Calculated properties

LiAg₃Lu₄Te₈ [P-3m1, #164]
functional: hybrid DFT (HSE06)
remark: doubtful: the cell may not be fully relaxed
excess enthalpy over a mechanical mixture of P-3m1 LiLuTe₂ and P-3m1 AgLuTe₂: 1.715 meV/atom